Calculated properties

r2SCAN predicts that Sr2AgP2O8 (space group C2/m, monoclinic) has an energy above hull of 4 meV/atom, a cohesive energy of 5.35 eV/atom and a density of 4.07 g/cm³.
r2SCAN predicts that pyrite-type zinc disulfide has an energy above hull of 145 meV/atom, a cohesive energy of 2.97 eV/atom and a density of 4.09 g/cm³.